DFT results

compound; space group; system; functional; distance from Fe to O (the 6 nearest O) [Å]; stretching force constant between Fe and O (the 6 nearest O) [eV/Å²]
cubic magnesia; No. 225; point defect Fe_Mg, charge +1, 5 unpaired electrons; PBEsol; 2.06; 1.8